Simulation summary

* ZnAgCuSiSe₄ (I4̄, No. 82): HISS+SOC lowest optical phonon at the zone centre (negative if imaginary) 55.32 cm⁻¹